Crystal; System; Functional; Remark; ¹¹⁵In NMR quadrupolar coupling parameter C_Q [MHz]; Quadrupolar asymmetry
amorphous InGaZnO4 with a low mass density of 4.75 g cm⁻³; "In atom (bonded to 5 O and 1 H; to 6 O without the defect; 2.12 Å from the defect) at an O vacancy holding one H (charge +1; as H on metal; the missing O was bonded to 3 In; nearest metals In at 1.9 Å, In at 2.1 Å, In at 2.1 Å, Zn at 3.2 Å and Zn at 3.4 Å)"; r2SCAN meta-GGA; "such values missed their lab check, which had only other elements; a learned potential made the glass"; -242; 0.55